First-principles data

Within r2SCAN+rVV10, anatase TiO<sub>2</sub> co-doped with 1 B substituting for Ti and 1 interstitial H per 8 formula units (lowest arrangement found, stress-free, space group P1) (remark: not checked against measurements) is found to have an effective coordination number of B of 3, a largest displacement of B from its ideal site of 1.12 Å, a largest displacement of O from its ideal site of 0.42 Å, a mean bond length of H of 0.988 Å, a shortest bond of H of 0.988 Å and an effective coordination number of H of 1.
the reaction BC* → B* + C* on Al/Sc-terminated Al3Sc(111) was studied in harmonic transition-state theory on rev-vdW-DF2 (remark: this method missed its lab check on barriers; the surface itself rearranges; an adsorbed atom has sunk below the surface), where its log10 of the backward rate constant in s⁻¹ (300 °C, per site at unit coverages) equals 6.0.
Within LDA, Zn-Zr co-doped wurtzite AlN with 8.33% Zn and 8.33% Zr on the cation sites ((0001) film at -1% biaxial strain, one quasi-random Al40Zn4Zr4N48 cell) (remark: not checked against measurements) is found to have a static permittivity perpendicular to c (at fixed strain) of 9.07 and a static permittivity along c (at fixed strain) of 11.91.
non-polar orthorhombic (Pbcn) HfO2 with Y on 6.25% of the cation sites and compensating vacancies on 1.56% of the O sites, with the dopants filling adjacent cation planes in turn, normal to the polar phase's b axis (stress-free, Hf30Y2O63 cell) was studied in r2SCAN+rVV10, where its volume per cation site equals 36.73 Å³.
Within r2SCAN, interstitial O near the a-HfO<sub>2</sub>/a-InGaZnO<sub>4</sub> interface (3.9 Å into the amorphous HfO2 from interface 1, bonded to 3 Hf + 1 O at charge +2, bonded to 3 Hf at charge -2, Fermi level at the VBM of amorphous InGaZnO4, against O2 molecules) (remark: one site in one model; includes a wider rearrangement of the stack; the defect moves or rebonds away from this site; not converged with the cell's size; its depth differs with its charge; not checked against measurements) is found to have a formation energy (charge -2) of 2.47 eV.
the aqueous cleavage of the Ti-N bond of Ti(OH)3-NHTi(OH)3 (a cluster model of the oxidised surface of a nitride of Ti) by water (helped by NH3) (3 further explicit waters, etchant at 1 mol/L, hydrolysis) was studied in PBE0-D3(BJ)/SMD//B3LYP-D4 (remark: this method missed its lab check; the change with temperature is unreliable; the metal has fewer neighbors than in many solids, so may react far more easily than its film; the metal may hold too few waters; ωB97M-V's barriers on metals are below measured ones; forms with a further bridge, which can be much lower, were left out), where its log10 of the Eyring rate per bond in s⁻¹ (80 °C, 1 mol/L of etchant) equals 8.7.
The reaction MoCl5 → MoCl4* + Cl* at a full inhibitor layer of imidazole (bound by imidazole → C3H3N2* + ½ H2; 5.9 per nm²), less one molecule per cell, on bare molybdenum(110) (1.54 nm² cell, gas at 10 Pa) was studied in transition-state theory on optB88-vdW//r2SCAN+rVV10 (remark: not checked against measurements; each molecule is taken to wait as the bound ion; the adsorbed precursor is ionized, so this holds only at about one per cell; with estimated vibrations), where its log10 of the forward rate per site in s⁻¹, ignoring the reverse reaction (400 °C) equals 4.1.
Within PBEsol, o-HfO<sub>2</sub>:Ce (Pca2₁, 6.25% of cations) with the dopants filling successive neighbouring cation planes stacked along [010] (stress-free, Hf30Ce2O64 cell, uniform polarization reversal with the polar and spacer layers swapping roles) (remark: the same calculation in r2SCAN+rVV10 missed its lab check; another path to the same state is lower; real films switch at far lower fields) is found to have an intrinsic coercive field from the path's steepest slope (forward) of 16.4 MV/cm and an intrinsic coercive field from the path's steepest slope (backward) of 16.4 MV/cm.
Within transition-state theory with Eckart tunneling on PBE0-D3(BJ)//ωB97X-D3(BJ), the gas-phase silylation Co(tmeda)Cl2 + Si2H6 → Co(tmeda)(SiH3)Cl + SiH3Cl (tmeda: tetramethylethylenediamine) (remark: not checked against measurements) is found to have a log10 of the rate constant in cm³ molecule⁻¹ s⁻¹ (100 °C, high-pressure limit) of -32.4, a log10 of the rate constant in cm³ molecule⁻¹ s⁻¹ (200 °C, high-pressure limit) of -28.9, a log10 of the rate constant in cm³ molecule⁻¹ s⁻¹ (300 °C, high-pressure limit) of -26.5 and a log10 of the rate constant in cm³ molecule⁻¹ s⁻¹ (400 °C, high-pressure limit) of -24.8.
An O atom (bonded to 1 In, 1 Ga and 1 Zn; 3.01 Å from the defect) at an O vacancy (charge 0; the missing O was bonded to 1 In, 1 Ga and 1 Zn; nearest metals Ga at 1.5 Å, Zn at 1.6 Å, In at 2.2 Å, Zn at 3.3 Å and Zn at 3.4 Å) in a-InGaZnO (In:Ga:Zn = 2:1:2) was studied in r2SCAN (remark: such values missed their lab check; a learned potential made the glass), where its quadrupole coupling C_Q of ¹⁷O equals 4.62 MHz and its field-gradient asymmetry η equals 0.52.
KNbO<sub>3</sub> in its perovskite form ((001) film at -2% biaxial strain, space group P4mm, pseudocubic axes a ≤ b) was studied in PBEsol (remark: not checked against measurements), where its lattice constant a equals 3.925 Å, its lattice constant b equals 3.925 Å, its lattice constant c equals 4.123 Å, its volume per formula unit equals 63.50 Å³ and its mean bond angle at the anions that join octahedra equals 172.1 degrees.
Within r2SCAN on HSE06 geometries, a vacancy of In in zinc-blende InP (F-43m) (charge -2, spin 1/2, about C3v symmetry, nucleus: P with 3 In at 2.56 Å, with the most spin) is found to have a net spin on the atom (in its Voronoi cell) of 0.705 electrons.
Within HSE06, the point defect Y<sub>i</sub> in diamond cubic Si (Fd-3m, no. 227) (charge 0, spin 3/2, about Td symmetry, nucleus: Si with 4 Si at 2.35 Å, 5.97 Å from the atom with the most spin, mean of 12 alike) (remark: the ground state is unsure; probably depends on the cell's size) is found to have a net spin on the atom (in its Voronoi cell) of 0.009 electrons, a net s spin on the atom (in its PAW sphere) of 0.002 electrons and a net p spin on the atom (in its PAW sphere) of 0.001 electrons.
Within r2SCAN-D4//ωB97X-D3(BJ), the gas-phase EI fragmentation pathway HfCl<sub>3</sub>I + e⁻ → HfCl<sub>2</sub>I + Cl⁺ + 2e⁻ (remark: not checked against measurements) is found to have a thermochemical threshold energy at 0 K of 18.27 eV.
Within HSE06, the point defect W<sub>Ge</sub> in diamond-cubic Ge (Fd-3m, no. 227) (in its lowest form at each charge) is found to have a change in formation energy at a hydrostatic volume change of -1.5% (charge 0) of 34 meV, a change in formation energy at a hydrostatic volume change of +1.5% (charge 0) of -32 meV, a change in formation energy at -2% biaxial strain in the (001) plane in the most favourable orientation (charge 0) of 41 meV, a change in formation energy at +2% biaxial strain in the (001) plane in the most favourable orientation (charge 0) of -67 meV, a change in formation energy at -1% strain under uniaxial stress along [110] in the most favourable orientation (charge 0) of 11 meV and a change in formation energy at +1% strain under uniaxial stress along [110] in the most favourable orientation (charge 0) of -16 meV.
Within r2SCAN+rVV10, Al-for-Hf substitution at the (010)-plane 180° ferroelectric domain wall in o-phase (Pca2_1) HfO<sub>2</sub> (with the tetragonal pattern reversed and the polar layers in register, which is locally Pbca, at +1% biaxial strain across the polar axis, charge -1, defect at (0, 0, 0) of the non-polar parent's cell, one defect per 53 Å² of wall, wall moving with oxygen crossing the cation plane) (remark: not checked against measurements) is found to have a barrier for the same area of wall without the defect of 0.860 eV.